When C3H10CuO8 (P-1) is calculated with r2SCAN+rVV10, the nearest neighbours (H–O) is 0.98 Å, the nearest neighbours (H–C) is 1.09 Å, the nearest neighbours (C–O) is 1.25 Å and the nearest neighbours (Cu–O) is 1.93 Å.

We ran r2SCAN+U on F$_{6}$KMoV (P312) and found that its nearest neighbours (Mo–F) is 2.07 Å, its nearest neighbours (V–F) is 2.09 Å and its nearest neighbours (K–F) is 2.64 Å.

We ran r²SCAN on Rh$_{7}$Sn$_{2}$Sr$_{3}$ (R$\bar{3}$m) and found that its nearest neighbours (Rh–Sn) is 2.64 Å, its nearest neighbours (Rh–Rh) is 2.66 Å, its nearest neighbours (Sr–Rh) is 3.19 Å and its nearest neighbours (Sr–Sn) is 3.29 Å.

When C$_{13}$H$_{16}$O (Cc) is calculated with r2SCAN+rVV10, the nearest neighbours (H–O) is 0.98 Å, the nearest neighbours (C–H) is 1.08 Å and the nearest neighbours (C–C) is 1.33 Å.

When As$_{2}$AuBa$_{6}$P (P2$_{1}$/c) is calculated with r2SCAN+rVV10, the nearest neighbours (Ba–P) is 3.10 Å, the nearest neighbours (Ba–Au) is 3.13 Å and the nearest neighbours (Ba–As) is 3.27 Å.

We ran r²SCAN on Lu7YO12 (I212121) and found that its nearest neighbours (Lu–O) is 2.19 Å and its nearest neighbours (Y–O) is 2.23 Å.

When CaPd$_{2}$Zn$_{3}$ (Cmcm) is calculated with r²SCAN, the nearest neighbours (Pd–Zn) is 2.52 Å, the nearest neighbours (Zn–Zn) is 2.53 Å and the nearest neighbours (Ca–Zn) is 3.15 Å.

We ran r2SCAN+rVV10 on Br$_{2}$Na$_{2}$OTl$_{2}$ (I4/mmm) and found that its nearest neighbours (Na–O) is 2.35 Å, its nearest neighbours (Tl–O) is 2.42 Å and its nearest neighbours (Na–Br) is 3.05 Å.

When YbS2Cl2 (P-1) is calculated with r2SCAN+rVV10, the nearest neighbours (S–S) is 1.93 Å and the nearest neighbours (Yb–Cl) is 2.74 Å.

We ran r²SCAN on As$_{4}$Ba$_{2}$Cu$_{3}$Mg (P$\bar{4}$m2) and found that its nearest neighbours (Cu–As) is 2.52 Å, its nearest neighbours (Mg–As) is 2.67 Å and its nearest neighbours (Ba–As) is 3.37 Å.

When Ag$_{8}$InZn$_{4}$ (C2/m) is calculated with r²SCAN, the nearest neighbours (Zn–Zn) is 2.63 Å, the nearest neighbours (Ag–Zn) is 2.70 Å, the nearest neighbours (Ag–Ag) is 2.81 Å and the nearest neighbours (Ag–In) is 2.89 Å.

When BNiRh$_{2}$Sc (P4/mmm) is calculated with r²SCAN, the nearest neighbours (Ni–B) is 1.93 Å, the nearest neighbours (Rh–B) is 2.05 Å and the nearest neighbours (Sc–Rh) is 2.81 Å.

We ran r²SCAN on CdCs$_{3}$F$_{9}$Hg$_{2}$ (P$\bar{3}$m1) and found that its nearest neighbours (Cd–F) is 2.22 Å, its nearest neighbours (Hg–F) is 2.30 Å and its nearest neighbours (Cs–F) is 3.20 Å.

When GeRh$_{2}$Y$_{2}$ (C2/c) is calculated with r²SCAN, the nearest neighbours (Rh–Ge) is 2.54 Å and the nearest neighbours (Y–Rh) is 2.84 Å.

When O$_{6}$TeZn$_{3}$ (R$\bar{3}$) is calculated with r²SCAN, the nearest neighbours (Te–O) is 1.92 Å and the nearest neighbours (Zn–O) is 2.00 Å.

When NNa$_{5}$O$_{4}$W (Cmc2$_{1}$) is calculated with r²SCAN, the nearest neighbours (W–N) is 1.78 Å, the nearest neighbours (W–O) is 1.93 Å and the nearest neighbours (Na–O) is 2.24 Å.

When AcCl$_{8}$Fe$_{2}$ (P$\bar{1}$) is calculated with r2SCAN+U+rVV10, the nearest neighbours (Fe–Cl) is 2.20 Å and the nearest neighbours (Ac–Cl) is 2.83 Å.

We ran r²SCAN on In$_{8}$PdSr$_{2}$ (P4/mmm) and found that its nearest neighbours (Pd–In) is 2.82 Å, its nearest neighbours (In–In) is 2.99 Å and its nearest neighbours (Sr–In) is 3.34 Å.

We ran r2SCAN+rVV10 on AlNa$_{3}$Sb$_{2}$ (Ibam) and found that its nearest neighbours (Al–Sb) is 2.74 Å and its nearest neighbours (Na–Sb) is 3.06 Å.

We ran r²SCAN on Mg$_{2}$Na$_{5}$Tl$_{4}$ (P2/m) and found that its nearest neighbours (Mg–Mg) is 3.01 Å, its nearest neighbours (Mg–Tl) is 3.03 Å, its nearest neighbours (Na–Tl) is 3.25 Å and its nearest neighbours (Na–Mg) is 3.26 Å.

When Cu$_{2}$Ga$_{8}$Ni$_{3}$ (Cmmm) is calculated with r²SCAN, the nearest neighbours (Cu–Ga) is 2.43 Å and the nearest neighbours (Ni–Ga) is 2.46 Å.

We ran r²SCAN on ErInPd (P$\bar{6}$2m) and found that its nearest neighbours (Pd–In) is 2.74 Å and its nearest neighbours (Er–Pd) is 2.99 Å.

When As$_{4}$Ni$_{2}$Pd$_{2}$TiZr$_{2}$ (Pm) is calculated with r²SCAN, the nearest neighbours (Ni–As) is 2.38 Å, the nearest neighbours (Pd–As) is 2.50 Å, the nearest neighbours (Ti–As) is 2.50 Å and the nearest neighbours (Zr–As) is 2.73 Å.

When La4N2Te3 (Pnma) is calculated with r2SCAN+rVV10, the nearest neighbours (La–N) is 2.33 Å and the nearest neighbours (La–Te) is 3.16 Å.